tetragonal ScZr$_4$N$_4$ (No. 87); RPBE; adsorption energy of CO by RPBE: -3.147 eV